At the r²SCAN on r²SCAN+rVV10 geometries level, a free-standing HfO2 slab (parent phase: tetragonal P42/nmc, orientation: (110), cation layers: 6) (indexed on a 3.6 × 3.6 × 5.2 Å cell, with 2 HCl taken up on each face per 26 Å² cell) (remark: not checked against measurements; it may have no barrier to the lower form; the bare film was held to its symmetry; only metastable) shows a ΔE_ads per HCl vs. the bare slab (exothermic if negative) of -1.586 eV.

According to r²SCAN on r²SCAN+rVV10 geometries, a slab model of the orthorhombic Pca21 Hf0.5Zr0.5O2 (101) surface (free-standing, 8 cation layers) (polar axis c, Hf and Zr in alternate planes, at -1.5% biaxial strain, with 1 × (OH⁻ added on the positive face and H⁺ added on the negative face) per 36 Å² cell) (remark: not checked against measurements; rough, as the bare film leaves this phase) has a ΔE_rxn per pair of charges added to the faces (clean-slab reference, H2O consumed, exothermic if negative) of -3.208 eV.